Computed values

Compound & Space group & Theory & Result \\
\hline
Br6 K1 Mg1 V1 & C2/c & r2SCAN+U+rVV10 & V atomic magnetic moment μ(V) 1.85 μ_B \\
ScZrCoRh & F-43m & DFT (r2SCAN) & Sc atomic magnetic moment μ(Sc) -0.15 μ_B; Zr atomic magnetic moment μ(Zr) -0.18 μ_B; Co atomic magnetic moment μ(Co) 1.51 μ_B; Rh atomic magnetic moment μ(Rh) 0.32 μ_B \\
Cu3 Ni2 Rh4 & C2/m & DFT (r2SCAN) & Ni atomic magnetic moment μ(Ni) 0.94 μ_B \\
Mg1 Nb1 O6 Sr2 & Fm$\bar{3}$m & DFT (r2SCAN) & Nb atomic magnetic moment μ(Nb) -0.04 μ_B; O atomic magnetic moment μ(O) 0.17 μ_B \\
Fe9 Hf2 Y1 & R$\bar{3}$m & DFT (r2SCAN) & Y atomic magnetic moment μ(Y) -0.34 μ_B; Hf atomic magnetic moment μ(Hf) -0.64 μ_B \\
Fr2PuCl6 & P-3m1 & r2SCAN+rVV10 & Pu atomic magnetic moment μ(Pu) 3.86 μ_B \\
Ag2NiF6 & P42/mnm & r2SCAN+U & Ag atomic magnetic moment μ(Ag) 0.55 μ_B; Ni atomic magnetic moment μ(Ni) -1.64 μ_B \\
Ca2 Np1 O6 Y1 & R3 & DFT (r2SCAN) & Np atomic magnetic moment μ(Np) 1.83 μ_B \\
Ca1 La1 O6 Os1 & P312 & DFT (r2SCAN) & Os atomic magnetic moment μ(Os) 0.45 μ_B \\
Cl12 Cr1 Mn2 Rb6 & I4/mmm & r2SCAN+U+rVV10 & Mn atomic magnetic moment μ(Mn) 4.48 μ_B; Cr atomic magnetic moment μ(Cr) 3.52 μ_B \\
VPd12Bi3 & P4/mmm & DFT (r2SCAN) & V atomic magnetic moment μ(V) 1.96 μ_B \\
K2NpO2Cl4 & C2/m & r2SCAN+U & Np atomic magnetic moment μ(Np) 0.81 μ_B; O atomic magnetic moment μ(O) -0.04 μ_B \\
Ba1 Mg3 Pt1 & Pm$\bar{3}$m & DFT (r2SCAN) & Ba atomic magnetic moment μ(Ba) 0.12 μ_B; Pt atomic magnetic moment μ(Pt) 0.07 μ_B \\
Am1 Ce1 Po6 & Amm2 & r2SCAN+rVV10 & Ce atomic magnetic moment μ(Ce) 0.93 μ_B; Am atomic magnetic moment μ(Am) 6.43 μ_B \\
cubic CsEuCl$_3$ & - & r2SCAN+rVV10 & Eu atomic magnetic moment μ(Eu) 6.84 μ_B \\
Mo1 V4 Zr1 & F$\bar{4}$3m & DFT (r2SCAN) & V atomic magnetic moment μ(V) 0.04 μ_B; Mo atomic magnetic moment μ(Mo) -0.03 μ_B \\
Br5 Cu1 K1 Mn1 & C2/c & r2SCAN+U+rVV10 & Cu atomic magnetic moment μ(Cu) -0.45 μ_B; Mn atomic magnetic moment μ(Mn) 4.45 μ_B \\
VWCo6 & P-6m2 & DFT (r2SCAN) & V atomic magnetic moment μ(V) -0.99 μ_B; W atomic magnetic moment μ(W) -0.30 μ_B \\
Cl6 Cs2 K1 Zr1 & Fm$\bar{3}$m & r2SCAN+rVV10 & Zr atomic magnetic moment μ(Zr) 0.55 μ_B \\
Co6 Mg1 Zr5 & Immm & DFT (r2SCAN) & Mg atomic magnetic moment μ(Mg) -0.06 μ_B \\
Co1 F6 Na2 Ni1 & P2$_1$/c & r2SCAN+U & Ni atomic magnetic moment μ(Ni) -1.74 μ_B; Co atomic magnetic moment μ(Co) 2.63 μ_B \\
Ag2 Br6 Mn1 & Pnnm & r2SCAN+U+rVV10 & Ag atomic magnetic moment μ(Ag) -0.27 μ_B; Mn atomic magnetic moment μ(Mn) 4.41 μ_B \\
Mn2 Pd1 Zr3 & P4/mmm & DFT (r2SCAN) & Mn atomic magnetic moment μ(Mn) 3.65 μ_B; Pd atomic magnetic moment μ(Pd) -0.08 μ_B \\
Ag1 Cl8 Li2 Np1 & P$\bar{1}$ & r2SCAN+rVV10 & Ag atomic magnetic moment μ(Ag) -0.37 μ_B; Np atomic magnetic moment μ(Np) 2.80 μ_B \\
Br4 Cs2 I2 V1 & I4/mmm & r2SCAN+U+rVV10 & V atomic magnetic moment μ(V) 1.12 μ_B; I atomic magnetic moment μ(I) -0.03 μ_B; Br atomic magnetic moment μ(Br) -0.03 μ_B \\
Ni(IO3)2·4H2O & P21/c & r2SCAN+rVV10 & Ni atomic magnetic moment μ(Ni) 1.68 μ_B \\
Cl8 K1 Li1 Np2 & P$\bar{1}$ & r2SCAN+U & Np atomic magnetic moment μ(Np) 3.68 μ_B \\
Cr1 Cu1 Pd14 & P4/mmm & DFT (r2SCAN) & Cr atomic magnetic moment μ(Cr) 3.23 μ_B \\
Al1 Fe1 Ir1 Rh1 & F$\bar{4}$3m & DFT (r2SCAN) & Fe atomic magnetic moment μ(Fe) 3.43 μ_B; Rh atomic magnetic moment μ(Rh) 0.67 μ_B; Ir atomic magnetic moment μ(Ir) 0.60 μ_B \\
Ba4GaBr3 & P2/c & r2SCAN+rVV10 & Ga atomic magnetic moment μ(Ga) 0.12 μ_B \\
Am2 Co1 Fe1 O6 & P2$_1$/c & r2SCAN+U & Co atomic magnetic moment μ(Co) -0.13 μ_B; Fe atomic magnetic moment μ(Fe) -3.89 μ_B; Am atomic magnetic moment μ(Am) 5.41 μ_B \\
Mg1 O6 Ru1 Sr2 & Fm$\bar{3}$m & DFT (r2SCAN) & Ru atomic magnetic moment μ(Ru) 1.07 μ_B; O atomic magnetic moment μ(O) 0.07 μ_B \\